First-principles data

We ran RPBE//r²SCAN+rVV10 on the removal of one surface atom as AlCl3(g) on initially clean NiAl(110) after adsorption of 17.3 Cl atoms per nm² (cell area 0.92 nm²) (remark: not checked against measurements; a rebuilt layer, which a real surface needn't reach; an upper bound; r2SCAN+rVV10's magnetism here may be an artefact) and found that its lowest removal energy found among the sites, with any ligands supplied by the surface is -0.58 eV.
We ran RPBE//r²SCAN+rVV10 on the removal of one surface atom as Al(g) on clean Al(111) surface after uptake of 7.3 S atoms/nm² (cell area 0.83 nm²) (remark: not checked against measurements; a rebuilt layer, which a real surface needn't reach; an upper bound) and found that its lowest removal energy found among the sites, with any ligands supplied by the surface is 3.30 eV.
When the removal of one surface atom as GeF2(g) on HF-covered Ge(100), 1.6 molecules/nm² adsorbed on the clean p(2×2) buckled-dimer reconstruction (cell area 1.28 nm²) is calculated with r²SCAN+rVV10 (remark: not checked against measurements; an upper bound), the lowest removal energy found among the sites, with any ligands supplied by the surface is 3.44 eV.
We ran rev-vdW-DF2//r²SCAN+rVV10 on the removal of one surface atom as H2O(g) on α-cristobalite SiO2(101) with 4.9 single silanols per nm², after adsorbing 4.9 HF per nm² (1.63 nm² cell) (remark: not checked against measurements; an upper bound) and found that its lowest removal energy found among the sites, with any ligands supplied by the surface is 0.63 eV.
We ran RPBE//r²SCAN+rVV10 on the removal of one surface atom as SiBr4(g) on clean p(2×2)-reconstructed Si(100) surface with asymmetric (buckled) dimers after uptake of 6.8 Br atoms/nm² (cell area 1.18 nm²) (remark: not checked against measurements; an upper bound) and found that its lowest removal energy found among the sites, with any ligands supplied by the surface is 4.18 eV.
When the removal of one surface atom as CuF2(g) on clean Cu(111) surface after uptake of 4.6 F atoms/nm² (cell area 0.66 nm²) is calculated with RPBE//r²SCAN+rVV10 (remark: not checked against measurements; an upper bound), the lowest removal energy found among the sites, with any ligands supplied by the surface is 2.68 eV.
We ran HSE06//r²SCAN+rVV10 on the removal of one surface atom as AlF3(g) on fluorinated α-Al2O3 (0001) surface with 15.3 bridging F/nm², after uptake of 4.4 HF/nm² (cell area 1.37 nm²) (remark: not checked against measurements; a rebuilt layer, which a real surface needn't reach; an upper bound) and found that its lowest removal energy found among the sites, with any ligands supplied by the surface is 2.72 eV.
When the removal of one surface atom as HfF4(g) on initially bare m-HfO2(-111) after adsorption of 6.9 HF/nm² (cell area 1.31 nm²) is calculated with r²SCAN+rVV10 (remark: not checked against measurements; a rebuilt layer, which a real surface needn't reach; an upper bound), the lowest removal energy found among the sites, with any ligands supplied by the surface is 7.00 eV.
When the removal of one surface atom as H2O(g) on clean (110) surface of rutile-phase TiO2 following HF adsorption to a coverage of 7.8 molecules/nm² (cell area 1.15 nm²) is calculated with rev-vdW-DF2//r²SCAN+rVV10 (remark: not checked against measurements; a rebuilt layer, which a real surface needn't reach; an upper bound; sensitive to the slab's thickness), the lowest removal energy found among the sites, with any ligands supplied by the surface is 0.77 eV.
When the removal of one surface atom as H2O(g) on rearranged OH-bearing amorphous InGaZnO4 surface at an adsorbed HCl coverage of 6.9 nm⁻² (cell area 1.16 nm²) is calculated with rev-vdW-DF2//r²SCAN+rVV10 (remark: not checked against measurements; a rebuilt layer, which a real surface needn't reach; an upper bound; one patch of a glass that a learned potential made), the lowest removal energy found among the sites, with any ligands supplied by the surface is 0.70 eV.
We ran RPBE//r²SCAN+rVV10 on the removal of one surface atom as Ni(g) on clean Ni(111) surface after uptake of 28.9 H atoms/nm² (cell area 0.62 nm²) (remark: not checked against measurements; an upper bound; its electronic state is in doubt) and found that its lowest removal energy found among the sites, with any ligands supplied by the surface is 4.80 eV.
We ran RPBE//r²SCAN+rVV10 on the removal of one surface atom as RuOF4(g) on Ru(0001), with a quarter layer of O in hcp hollows (2×2), after adsorbing 23.8 F per nm² (1.01 nm² cell) (remark: not checked against measurements; a rebuilt layer, which a real surface needn't reach; an upper bound) and found that its lowest removal energy found among the sites, with any ligands supplied by the surface is 1.76 eV.